Calculated properties

According to r2SCAN on HSE06 geometries, interstitial Ti in diamond cubic Si (space group Fd-3m) (charge +2, spin 1, about C3v symmetry, nucleus: Ti with 10 Si at 2.48 to 2.81 Å, part of the defect and with the most spin) (remark: transition-metal guests' couplings missed their lab check; much of the isotropic part may be the PAW potential's error; the orbital term is left out, and may be large; in a test radical the isotropic part was over 25% off the all-electron value) has an isotropic ⁴⁷Ti hyperfine coupling a of -5.68 MHz.